{"compound": "TiNb₂C₃", "space_group": "C2/m", "system": "(010) facet, 14.0 Å film", "method": "r²SCAN", "workfunction [eV]": 3.70}